Computed values

We ran r2SCAN+rVV10 on the band of the bend of SiH bonded to Ge and two Si (2 modes per cell) at the reacting site before the step Br* + H* → HBr(g) (at two bonded surface atoms (Ge-Br and Ge-H)) on H/Si(110) (H-capped everywhere but the reacting site) (1.3 nm² per periodic cell) and found that its harmonic wavenumber of the band's lowest mode is 622 cm-1 and its harmonic wavenumber of the band's highest mode is 631 cm-1.

We ran LAK on r2SCAN geometries on an O atom (bonded to 2 In and 3 Zn; 2.66 Å from the defect) at an O vacancy holding two H (charge +2; as one H on metal and a hydroxyl; the missing O was bonded to 2 In and 2 Zn; nearest metals Zn at 1.8 Å, In at 2.4 Å, In at 2.4 Å, Zn at 2.8 Å and Zn at 3.6 Å) in amorphous In-Zn oxide (In:Zn = 1:5) (remark: such values missed their lab check; a learned potential made the glass) and found that its quadrupole coupling C_Q of ¹⁷O is 1.10 MHz.

We ran r²SCAN on Sc on Al's site next to interstitial N in wurtzite AlN (P63mc) (charge -3) and found that its Bader charge of Al (one atom 4.7 Å from the defect's centre) is 2.39 e.

We ran r²SCAN on an In atom (neighbours O at 2.04, 2.08, 2.18, 2.24, 2.27 and 2.53 Å; nearest metal In at 3.12 Å) in a-InGaZnO (In:Ga:Zn = 10:1:1) (quenched sample no. 5, free of defects) (remark: not checked against measurements; a learned potential made the glass) and found that its initial-state In 1s binding-energy shift (relative to its element's mean in the defect-free film) is -0.25 eV.

We ran LDA on HfO2 (polar orthorhombic, No. 29) doped with Y and W on 12.5% and 6.25% of the cation sites respectively (no applied stress, one quasirandom Hf26Y4W2O64 supercell, single-domain homogeneous reversal, Pbcm-mediated, O crossing from one side of the cation planes to the other) (remark: not checked against measurements) and found that its switching barrier is 166.4 meV per formula unit, its energy of the reversed state relative to the start, with the dopants left in place is 1.2 meV per formula unit and its spontaneous polarization (half the charge switched along c) is 69.7 μC/cm².

When gaseous GaMe2(hmds) (name: (bis(trimethylsilyl)amido)dimethylgallium) is calculated with binary-encounter-Bethe (BEB) theory on G0W0 levels//ωB97X-D3(BJ) (remark: not checked against measurements), the electron-impact ionization rate coefficient (Maxwellian electrons, kT = 2 eV) is 9.2e-16 m³/s, the electron-impact ionization rate coefficient (Maxwellian electrons, kT = 3 eV) is 7.7e-15 m³/s, the electron-impact ionization rate coefficient (Maxwellian electrons, kT = 5 eV) is 5.2e-14 m³/s and the electron-impact ionization rate coefficient (Maxwellian electrons, kT = 10 eV) is 2.7e-13 m³/s.

We ran binary-encounter-Bethe (BEB) theory on G0W0 levels//ωB97X-D3(BJ) on gaseous Zn(iPr)2 (name: diisopropylzinc) (remark: not checked against measurements) and found that its electron-impact ionization rate coefficient (Maxwellian electrons, kT = 2 eV) is 6.3e-16 m³/s, its electron-impact ionization rate coefficient (Maxwellian electrons, kT = 3 eV) is 4.6e-15 m³/s, its electron-impact ionization rate coefficient (Maxwellian electrons, kT = 5 eV) is 2.9e-14 m³/s and its electron-impact ionization rate coefficient (Maxwellian electrons, kT = 10 eV) is 1.5e-13 m³/s.

When the reactant complex of the gas-phase protolysis MoOCl3 + HN(CH3)2 → MoO(N(CH3)2)Cl2 + HCl (multiplicity = 2) is calculated with PW6B95-D3(BJ)//ωB97X-D3(BJ) (remark: not checked against measurements), the enthalpy at 298 K relative to the separated reactants is -143.2 kJ/mol.

We ran HSE06 on r2SCAN+rVV10 geometries on antipolar Pbca-ZrO2 with 6.25% of the host cations replaced by magnesium and 6.25% by molybdenum (σ = 0, single SQS configuration, Zr28Mg2Mo2O64) (remark: not checked against measurements) and found that its energy relative to the polar Pca21 phase is 3.8 meV per formula unit.

When the band of the rock of NH2 bonded to Hf and Si (mixed with the twist of NH2 bonded to Hf and Si; one mode per cell) at the reacting site before the step N-H* + N-HfCl3* → (N)2HfCl2* + HCl (earlier: HfCl4 binds at N-H and loses Cl as HCl) on β-Si3N4(0001) surface terminated with 6.0 NH2 and 6.0 NH per nm² (1.5 nm² per periodic cell) is calculated with PBEsol (remark: such values missed their lab check in r2SCAN+rVV10), the harmonic wavenumber is 826 cm-1.

We ran RPBE//rev-vdW-DF2 on the reaction 2 Ni(dmap)2(g) + 9/2 [AlH(CH3)2]2(g) → Ni2Al3(s) + 6 Al(CH3)3(g) + 4 CH3N(CH3)CH2C(CH3)O(g) + 13/2 H2(g) (dmap: 1-dimethylamino-2-propoxide) (remark: this method missed its lab check, putting depositions too far uphill) and found that its electronic reaction energy is -0.24 eV, its reaction free energy with each gas at 1 bar (200 °C) is -8.98 eV, its reaction free energy with each gas at 1 bar (300 °C) is -10.59 eV and its reaction free energy with each gas at 1 bar (400 °C) is -12.20 eV.

When a Zn atom (bonded to 4 O; 3.63 Å from the defect) at an O vacancy holding one H (charge +1; as H on metal; the missing O was bonded to 4 Zn; nearest metals Zn at 1.8 Å, Zn at 2.1 Å, Zn at 2.7 Å, Zn at 2.8 Å and Ga at 3.5 Å) in amorphous In-Ga-Zn oxide (In:Ga:Zn = 1:3:6) is calculated with r²SCAN (remark: not checked against measurements; a learned potential made the glass; without the cell's charged background, about 0.2 eV higher per unit of positive charge; with the core hole its sign may differ), the initial-state Zn 1s binding-energy shift (relative to its element's mean in the defect-free film) is 0.17 eV and the initial-state Zn 1s binding-energy shift (relative to the same atom without the defect) is 0.10 eV.

We ran r2SCAN+rVV10//rev-vdW-DF2 on HCO* on Ru(10-15) with C5H5 preadsorbed at 1.8 nm⁻² (slab cell with a surface area of 1.69 nm²) (remark: the same calculation in rev-vdW-DF2 missed its lab check on clean surfaces; the clean surface's cell may differ in width) and found that its change in adsorption energy from the clean surface (positive if weaker) is 0.08 eV.

We ran ωB97M-V//ωB97X-D3(BJ) on the gas-phase dissociation HfCl3(NMe2)⁺ → HfCl3 + NMe2⁺ (rearranged) (remark: not checked against measurements) and found that its dissociation energy at 0 K is 1.42 eV.

When the aqueous cleavage of the Si-O bond of Si(CH3)3-OH (a cluster model of a low-k organosilicate) by OH⁻ (3 further explicit waters, etchant at 1 mol/L, associative path) is calculated with ωB97M-V/C-PCM//B3LYP-D4 (remark: this method missed its lab check), the Gibbs energy of the reactant complex relative to the separated reactants (25 °C) is 6.2 kJ/mol, the Gibbs energy of the first transition state relative to the separated reactants (Si-O forms, 25 °C) is 71.7 kJ/mol, the Gibbs energy of the intermediate relative to the separated reactants (adduct, 25 °C) is 63.9 kJ/mol, the Gibbs energy of the second transition state relative to the separated reactants (Si-O breaks, 25 °C) is 74.8 kJ/mol and the Gibbs energy of the product complex relative to the separated reactants (25 °C) is 6.3 kJ/mol.

When an ordered monolayer of the thiol C6H6S (R-SH → RS* + ½ H2, R = phenyl) on bare W(110) surface (4.04 molecules per square nanometre, with 2 in the computational cell) is calculated with BEEF-vdW on rev-vdW-DF2 geometries (remark: not checked against measurements; a ring has leant over, and binds through its carbons), the reaction energy per molecule (from the uncoated surface and the gas, negative if favourable) is -2.06 eV.

When Co substituting for Cu at the coincidence interface of Al-terminated θ-CuAl2(001) with Ti(0001) (on the Cu site 2.2 Å from the interface, 1 solute atom per 1.08 nm², 3:15 surface cell match, 15° rotation, Ti strained by 0.1% and -3.6%) is calculated with r²SCAN (remark: not checked against measurements; an idealized interface, with no sites tried inside the Ti; the partner has distorted; the host has moments that may be an artifact; the interface was relaxed in a higher electronic state), the segregation energy from a substitutional site in bulk CuAl2 (negative if bound) is 0.13 eV.

When a C atom (in C2H6Al; bonded to 3 H and Al; one of 2 alike) of the adsorbed product of the step AlMe3 → AlMe2* + Me* on clean Ag(111) surface (adsorption density 0.87 nm⁻²) is calculated with r2SCAN+rVV10 (remark: the product may have lower forms), the shortest bond length C-H is 1.09 Å, the longest bond length C-H is 1.10 Å, the bond length C-Al is 1.97 Å and the height above the adsorbate-free surface's top heavy atom is 3.2 Å.

We ran ωB97M-V//r2SCAN+rVV10 on the reaction O-SiH2(NHtBu)* + H2O → O-SiH2(OH)* + tBuNH2 (co-reactant's ligand exchange; following O-H* + SiH2(NHtBu)2 → O-SiH2(NHtBu)* + tBuNH2; the grafted Si is bonded to two O of the surface) on hydroxylated monoclinic HfO2(-111) surface with terminal and bridging OH densities of 2.3 and 2.3 nm⁻², respectively (in-plane supercell area 1.31 nm²) (remark: r2SCAN+rVV10 missed its lab check on barriers; a higher saddle may lie on the way; the barrier may be largely the molecule's release from another site) and found that its activation barrier (from the adsorbed state) is 2.10 eV and its transition-state energy (relative to the separated reactants) is 0.73 eV.

When the Zn_Ga-Zn_Ga associate in wurtzite GaN (P63mc) (charge 0, spin 1, about Cs symmetry, nucleus: Ga with 4 N at 1.93 to 1.94 Å, 1.93 Å from the atom with the most spin) is calculated with PBEsol on HSE06 geometries (remark: probably depends on the cell's size; the isotropic part lacks core polarization), the isotropic ⁶⁹Ga hyperfine coupling a is -36.4 MHz and the axial ⁶⁹Ga hyperfine coupling b (A∥ = a + 2b) is 1.94 MHz.

When polar orthorhombic (Pca21) Hf0.5Zr0.5O2 with Tm on 12.5% of the cation sites and compensating vacancies on 3.12% of the O sites (stress-free, one quasi-random Hf14Zr14Tm4O62 cell, single domain, axis 1 the long one and 3 along the polarization as counted from fluorite) is calculated with r2SCAN+rVV10, the clamped-ion elastic constant C33 is 426 GPa.

We ran HSE06 on O interstitial (O_i) near the interface, m-HfO2(001) on a-SiO2 (0.3 Å into the monoclinic HfO2 from interface 2, bonded to 2 Si at charge +2, bonded to 2 Si at charge -2) (remark: one site in one model; the defect moves or rebonds away from this site; this method missed its lab check) and found that its effective correlation energy U (charge -1) is -0.64 eV.

When Ca_Sc in ScAl (Pm-3m) (element-rich limits at μ_i = μ_i(pure element) or where a vacancy formation energy reaches zero, other compounds neglected) is calculated with optB86b-vdW on r2SCAN geometries (remark: not checked against measurements), the solution energy (Sc-rich, Ca from bulk Ca) is 0.73 eV and the solution energy (Al-rich, Ca from bulk Ca) is -0.22 eV.

We ran r2SCAN+rVV10 on a regular Al-O bond near the interface of amorphous Al2O3 on amorphous SiO2 (0.6 Å into the amorphous Al2O3 from interface 1, total charge 0, reaction: among the atoms of Al-O + HF, a step that breaks Al-O, Al-O, Al-F and O-H and forms Al-F, Al-F, O-H and O-H) (remark: one path at one site in one model; a more direct path may be much lower; not checked against measurements) and found that its forward barrier is 2.64 eV and its reverse barrier is 2.17 eV.

When the Mg_Si-Si_C associate in 4H-SiC (P63mc) (4H polytype, charge +3, Cs symmetry, atom: the defect's Si, with 4 C, 1 Mg and 3 Si as neighbours) is calculated with r²SCAN, the single-atom (Einstein) wavenumber (stiffest axis, with all other atoms held) is 559 cm-1, the single-atom (Einstein) wavenumber (middle axis, with all other atoms held) is 527 cm-1 and the single-atom (Einstein) wavenumber (softest axis, with all other atoms held) is 480 cm-1.

We ran HSE06-D3(BJ) on the band of the O-H stretch of weakly hydrogen-bonded OH bonded to Si (the lower in wavenumber of 2 such; 4 modes per cell) on OH-terminated α-cristobalite SiO2(101) with 4.9 single Si-OH groups per nm² (1.6 nm² per periodic cell) (remark: such values missed their lab check in r2SCAN+rVV10) and found that its harmonic wavenumber (intensity-weighted mean) is 3776 cm-1.

We ran ωB97M-V/SMD//B3LYP-D4 with no outer waters on aqueous [Mn(C2H7NO)2(H2O)2]²⁺ (distorted octahedral, sextet, ligand bound by 2 alcohol OH and 2 amine N, protonated at coordinated alcohol O ×2; ligand, in any protonation state: ethanolamine) and found that its Wiberg bond order from Mn to the ligand's amine N is 0.20, its Wiberg bond order from Mn to the ligand's alcohol OH is 0.13 and its Wiberg bond order from Mn to water is 0.15.

We ran r2SCAN+rVV10 on the band of the La-O stretch of OH bonded to two La and Mo (mixed with the antisymmetric La-O stretch of O bonded to three La and Mo; one mode per cell) at the reacting site after the step O-H* + MoO2Cl2 → O-MoO2Cl* + HCl on La2O3(0001) (hexagonal, hydroxylated, 10.0 OH/nm²) (1.2 nm² per periodic cell) (remark: one of several forms of this termination; the product may have lower forms) and found that its mean length of the stretching bonds is 2.602 Å, its Cartesian force constant between the bond's two atoms (along the bond) is 1.6 eV/Å² and its share of the named motion in the band is 36 %.

When F on O's site next to Hf on Al's site in alpha-Al2O3 (R-3c) (charge -1, spin 1/2, about C1 symmetry, nucleus: Al with 5 O at 1.89 to 2.05 Å, 3.05 Å from the atom with the most spin) is calculated with HSE06 (remark: the isotropic part lacks core polarization), the isotropic ²⁷Al hyperfine coupling a is -98.5 MHz and the axial ²⁷Al hyperfine coupling b (A∥ = a + 2b) is -2.92 MHz.

We ran HSE06 on the Be_Ga-Zr_Ga associate in monoclinic Ga2O3 (ground-state configuration in each charge state) (remark: not checked against measurements) and found that its relaxation volume (charge +1, Fermi level at the valence band top) is 1.7 Å³ and its relaxation volume (charge +1, Fermi level at the conduction band bottom) is 9.2 Å³.

When a Br atom (bonded to Ti, and to Ti of the surface; Br-Ti 2.52 Å, Br-surface Ti 2.58 Å; one of 2 alike) of intact adsorbed TiBr4 on bare C54-TiSi2(001) (coverage 0.64 per nm²) is calculated with r2SCAN on r2SCAN+rVV10 geometries (remark: the thin slab distorts; the surface is metastable, as it has a lower form; partly dissociated, with a bond stretched by over 18%), the Bader charge of Br (ground state) is -0.63 e, the Bader charge of Br (with the core hole, counting its charge) is -0.04 e and the adsorbate's gain of Bader electrons with the core hole (which overstates the charge transfer) is 0.59.

We ran HSE06 (relaxed in HSE06) on interstitial H in amorphous In-Ga-Zn oxide (In:Ga:Zn = 5:1:3) (168-atom sample no. 1) (remark: a learned potential made the glass; the activation energy is too high, to judge by measurements) and found that its long-range migration barrier from the deepest site (charge +1) is 1.19 eV.